Computed values

compound, space group, method, remark, intrinsic electrical conductivity in the a direction divided by the relaxation time at 600 K [×10¹⁸ per Ω m s], intrinsic electrical conductivity in the a direction divided by the relaxation time at 900 K [×10¹⁸ per Ω m s], "conductivity-to-relaxation-time ratio (undoped, c direction, 600 K) [×10¹⁸ per Ω m s]", "conductivity-to-relaxation-time ratio (undoped, c direction, 900 K) [×10¹⁸ per Ω m s]"
intermetallic BaSr2Bi2, P-3m1, r²SCAN + spin-orbit coupling, "The undoped crystal's own electrons and holes change the coefficient by 10 μV/K or more up to 10¹⁸ per cm³ at 900 K, and the second set's often at heavier doping and lower temperature too. Those values hang on the gap, and on giving electrons and holes the same relaxation time. r2SCAN usually makes a gap too narrow. HSE06 gives these bands a gap of 1.01 eV", 0.00021, 0.013, 0.00038, 0.020